DFT results

With DFT (PBEsol), we obtain for neutral La<sub>Pd</sub> in LaScPd<sub>2</sub> (space group No. 123) (32-atom cell) a density of electronic states g(E) within roughly 0.4 eV on either side of the Fermi level of 0.872 states/eV per atom. Calculations on Ta<sub>Ca</sub> (next to 6 Ge) in CaInGe (space group No. 194) (25% Ta) with N12 yield a density of electronic states g(E) within roughly 0.4 eV on either side of the Fermi level of 0.548 states/eV per atom. With DFT (PBEsol), we obtain for Cl<sub>B</sub> (9-fold site) in Ti<sub>3</sub>B<sub>4</sub> (space group No. 12) (1 in 20) a density of electronic states g(E) within roughly 0.4 eV on either side of the Fermi level of 0.333 states/eV per atom. With r2SCAN meta-GGA, we obtain for a neutral Ni vacancy in LaNi2GeN (space group C2/c) (30-atom cell) a density of electronic states g(E) within roughly 0.4 eV on either side of the Fermi level of 0.603 states/eV per atom. Calculations on Mo<sub>Al</sub> in D03-ordered triiron aluminide (1 in 8) with DFT-LDA (remark: doubtful) yield a density of electronic states g(E) within roughly 0.4 eV on either side of the Fermi level of 1.110 states/eV per atom, a spin polarization P close to the Fermi level of -16.51 %, a net spin magnetic moment per cell of 44.41 μ_B and a largest local magnetic moment (spin contribution) of 2.435 μ_B. Calculations on neutral V<sub>Rh</sub> in Ti<sub>5</sub>Rh<sub>3</sub> (space group No. 229) (32-atom cell) with HSE06 hybrid DFT yield a density of electronic states g(E) within roughly 0.4 eV on either side of the Fermi level of 0.823 states/eV per atom. With DFT (PBEsol), we obtain for neutral Si<sub>Rh</sub> in LaRhSiN (space group No. 129) (32-atom cell) a density of electronic states g(E) within roughly 0.4 eV on either side of the Fermi level of 0.363 states/eV per atom. Calculations on TaNb<sub>2</sub>AlB<sub>8</sub> (space group No. 191) with HSE03 yield a density of electronic states g(E) within roughly 0.4 eV on either side of the Fermi level of 0.223 states/eV per atom. With vdW-DF2, we obtain for Ta<sub>8</sub>CuAuGa<sub>2</sub> (space group No. 89) a density of electronic states g(E) within roughly 0.4 eV on either side of the Fermi level of 0.704 states/eV per atom. With DFT (PBEsol), we obtain for a neutral B interstitial in Hf5TiC6 (space group P-3m1) (36-atom cell) a density of electronic states g(E) within roughly 0.4 eV on either side of the Fermi level of 0.203 states/eV per atom. With r2SCAN meta-GGA, we obtain for Ru<sub>Si</sub> in beta1-trinickel silicide (1 in 8) a density of electronic states g(E) within roughly 0.4 eV on either side of the Fermi level of 0.667 states/eV per atom, a spin polarization P close to the Fermi level of -21.43 %, a net spin magnetic moment per cell of 6.022 μ_B and a largest local magnetic moment (spin contribution) of 1.678 μ_B. Calculations on Cr<sub>V</sub> in Nb<sub>7</sub>V (space group No. 139) (1 in 4) with DFT (PBEsol) yield a density of electronic states g(E) within roughly 0.4 eV on either side of the Fermi level of 1.393 states/eV per atom. Calculations on Mo<sub>2</sub>C (dimolybdenum carbide) (space group No. 60) with DFT (PBEsol) yield a density of electronic states g(E) within roughly 0.4 eV on either side of the Fermi level of 0.563 states/eV per atom. Calculations on neutral V<sub>Zr</sub> (site 2 of 4) in Zr<sub>8</sub>CN<sub>7</sub> (space group No. 123) (32-atom cell) with HSEsol yield a density of electronic states g(E) within roughly 0.4 eV on either side of the Fermi level of 0.221 states/eV per atom. With r2SCAN meta-GGA, we obtain for Ni<sub>4</sub>Si (space group No. 87) a density of electronic states g(E) within roughly 0.4 eV on either side of the Fermi level of 1.140 states/eV per atom. With HSE06 hybrid DFT, we obtain for SrMgPd<sub>2</sub>Ga (space group No. 119) a density of electronic states g(E) within roughly 0.4 eV on either side of the Fermi level of 0.391 states/eV per atom.